Crystal	Space group	Method	Bulk modulus [GPa]
YSc$_{2}$GaN$_{4}$	No. 12	PET-MAD-S 1.6 (machine-learned potential)	186